Q: What does r2SCAN give for intermetallic PdPtCuSn in F-43m, no. 216?
A: The cell volume per atom is 15.5 Å^3/atom.

Task: estimate the r2SCAN result for La2CoNiSi4 (lanthanum cobalt nickel silicide) in Amm2, no. 38.
Answer: cell volume per atom 18.0 Å^3/atom